Simulation summary

Within PBEsol, In₃Co₂ (P-3m1, trigonal) is found to have an aggregate shear-wave velocity V_S of 2.479 km s⁻¹ and a Debye characteristic temperature from elastic data of 319.8 K.

Within LDA, Ga₂Se₂Te (R-3m, rhombohedral) ((0001) in-plane biaxial strain of +1%) (remark: without LO-TO splitting) is found to have a top zone-centre optical mode of 223 cm-1.

Al₃CuNi₂ (Cmmm, orthorhombic) was studied in MACE-MPA-0 (machine-learned potential) (remark: without LO-TO splitting), where its top zone-centre optical mode equals 328 cm-1.

Within PBEsol, C40 VSi₂ ((11-20) in-plane biaxial strain of -1%) is found to have a wavenumber of the lowest-lying optical phonon at the Brillouin zone centre (negative if imaginary) of 155.8 cm-1.